DFT results

* monoclinic CuTi2O2(PO4)2 [P2_1/c]: r2SCAN copper electric field gradient (Vzz) -16.9 ×10²¹ V/m², electric field gradient asymmetry η at the copper nucleus 0.06, Cu quadrupolar coupling constant CQ (absolute value) 89.7 MHz, max. NQR freq. (Cu) 44.9 MHz, titanium electric field gradient (Vzz) -3.29 ×10²¹ V/m², electric field gradient asymmetry η at the titanium nucleus 0.78